Calculated properties

## orthorhombic Ni2Al3 in Immm, No. 71, -1% equibiaxial strain in (100)
optB88-vdW results
theoretical band gap: 0.0 eV

## cubic Ba3SiO5 in P-43m, No. 215
MACE-MPA-0 (machine-learned potential) results
bulk modulus K: 70 GPa

## rhombohedral NiMg in R-3m, No. 166
MS0 results
average DOS within approximately ±0.2 eV of the Fermi level: 0.731 states/eV per atom

## rutile-type ZrO2 in P4_2/mnm, No. 136
r2SCAN results
theoretical band gap: 4.1 eV
measured: ZrO2 (phase not stated): band gap 5.68 eV

## tetragonal Cu2ScYO2S2 in P4mm, No. 99
r2SCAN results
reciprocal of the direction-averaged inverse hole effective mass: 0.891 m_e

## cubic IrNaK2H6 in Fm-3m, No. 225, +0.8% equibiaxial strain in (110)
OFR2 results
energy relative to the unstrained structure: 0.326 meV per atom
average in-plane stress (tensile positive): 0.631 GPa

## Hf2N2S in P63/mmc
rev-vdW-DF2 results
average volume per atom: 14 A^3/atom

## cubic ZnPtRhMn in F-43m, No. 216
HSE06 results
average volume per atom: 14 A^3/atom

## TlCl2Br in Cm, at 3 GPa
r2SCAN+D3(BJ) results
remark: without LO-TO splitting
highest phonon wavenumber at q = 0 (without LO–TO splitting): 258 cm^-1

## VRe in Pm-3m
PBEsol results
formation energy from the elements: -0.4 eV/atom

## rhombohedral CdSc2O4 in R3m, No. 160
MACE-MPA-0 (machine-learned potential) results
average volume per atom: 14 A^3/atom

## BaZnS2O8 in R-3
r2SCAN results
theoretical E_g (direct): 6.333 eV